DFT results

K2RbI3 in P-3m1, No. 164, V_Rb^×, 24-site supercell
functional: GGA-PBEsol
remark: doubtful: the moment doesn't fit the electron count, so bands are partly filled on this k-mesh
total magnetic moment per cell: 0.706 μB
maximum site-projected spin moment: 0.057 μB

Y2C3N6 in C2/m, No. 12
functional: HSE06 hybrid DFT
cell parameter a: 14.30 Å
length of lattice vector b: 3.792 Å
unit cell dimension c: 5.202 Å
angle β between the conventional lattice vectors a and c: 96.05 °